We ran r2SCAN+U+rVV10 on Mg₃CoCr₈F₄₈ (space group P1̄) and found that its shear modulus is 20 GPa and its Young's modulus is 47 GPa.
We ran r2SCAN+rVV10 on K₂Ag₂ZrSe₄ (space group C222) and found that its shear modulus is 10 GPa and its Young's modulus is 27 GPa.